DFT results

When barium aluminum tantalate [Fm3̄m, cubic] is calculated with PBEsol, the elastic-constant Debye temperature TD is 530.4 K.
We ran LDA on wurtzite cadmium selenide and found that its elastic-constant Debye temperature TD is 185.7 K. In the lab, CdSe (P63mc) shows a Debye temperature of 180 K.
When ordered In₀.₅Al₀.₅As₀.₃₇₅Sb₀.₆₂₅ [Pmm2, orthorhombic] is calculated with PET-OMat-S (machine-learned potential), the elastic-constant Debye temperature TD is 243.6 K.
We ran PBE on Y₂AgGa [P4/mmm, tetragonal] and found that its elastic-constant Debye temperature TD is 261.7 K.
When SbBiO₄ [Cmcm, orthorhombic] is calculated with PBEsol, the elastic-constant Debye temperature TD is 355.8 K.
We ran LDA on rock-salt GeSe [Fm-3m] and found that its elastic-constant Debye temperature TD is 353.7 K.
We ran r2SCAN on TiNbC2 [P4/mmm] and found that its elastic-constant Debye temperature TD is 869.4 K.
We ran PBE on W₂MoO₉ [Cmmm, orthorhombic] and found that its elastic-constant Debye temperature TD is 594.1 K.
We ran PET-OMat-S+D3(BJ) (machine-learned potential) on ordered In₀.₁₂₅Ga₀.₆₂₅Al₀.₂₅As [Cm, monoclinic] and found that its elastic-constant Debye temperature TD is 314.5 K.
We ran PBEsol on ScIn₂YN₄ [P3m1, trigonal] and found that its elastic-constant Debye temperature TD is 346.3 K.
We ran PET-OMat-S (machine-learned potential) on Ga₆P₅As [C222, orthorhombic] and found that its elastic-constant Debye temperature TD is 399.5 K.
We ran PBEsol on Ge3Si [P-4m2] and found that its elastic-constant Debye temperature TD is 396.1 K.
We ran PET-OMAD-S (machine-learned potential) on Ga₂BP₃ [Cc, monoclinic] and found that its elastic-constant Debye temperature TD is 514.1 K.
When ordered Hf₀.₅Zr₀.₅N [P4/mmm, tetragonal] is calculated with PBEsol, the elastic-constant Debye temperature TD is 580.5 K.
When ordered In₀.₇₅Sc₀.₂₅N [P3m1, trigonal] (in the unit cell of In₃AlN₄) is calculated with r2SCAN, the elastic-constant Debye temperature TD is 378.9 K.
We ran PBEsol on CsSb4F13 [I-4] and found that its elastic-constant Debye temperature TD is 168.9 K.
We ran PET-OMat-S (machine-learned potential) on MgMnS₂ [P4̄m2, tetragonal] and found that its elastic-constant Debye temperature TD is 315.4 K.
When SrAl₂TiO₆ [P4/mmm, tetragonal] is calculated with PBE, the elastic-constant Debye temperature TD is 764.6 K.
We ran PET-OMat-S (machine-learned potential) on Al₆P₅As [C222, orthorhombic] and found that its elastic-constant Debye temperature TD is 506.2 K.
We ran r2SCAN on Al3P2Sb [P3m1] and found that its elastic-constant Debye temperature TD is 430.3 K.
We ran PBEsol on MnFePtNi [P4mm, tetragonal] and found that its elastic-constant Debye temperature TD is 394.5 K.
When AgCu₃O₂ [R3̄m, rhombohedral] is calculated with PBEsol, the elastic-constant Debye temperature TD is 179.4 K.
We ran PBE on fcc nickel and found that its elastic-constant Debye temperature TD is 494.1 K. When it is measured, the Debye temperature is 390 K (295 K).
We ran r2SCAN on ordered Ge₀.₂₅Si₀.₇₅ [P3m1, trigonal] and found that its elastic-constant Debye temperature TD is 549.0 K.
When Y₂GeSiO₇ [Cm, monoclinic] is calculated with PBE, the elastic-constant Debye temperature TD is 486.3 K.
When LaSH [P4/nmm] is calculated with r2SCAN+rVV10, the elastic-constant Debye temperature TD is 366.3 K.
We ran PBEsol on InNbS₄ [I4̄, tetragonal] and found that its elastic-constant Debye temperature TD is 181.6 K.
When TlPb [R-3m] is calculated with PBEsol, the elastic-constant Debye temperature TD is 87.17 K.
We ran PET-OMAD-S (machine-learned potential) on In4Al2N5P [Cm] and found that its elastic-constant Debye temperature TD is 417.6 K.
When InAlN2 [P3m1] is calculated with PBEsol, the elastic-constant Debye temperature TD is 528.5 K.
When ScAlSb2 [P4/mmm] is calculated with PBEsol, the elastic-constant Debye temperature TD is 243.7 K.
When InGaAlN3 [Imm2] is calculated with PET-OMat-S (machine-learned potential), the elastic-constant Debye temperature TD is 567.3 K.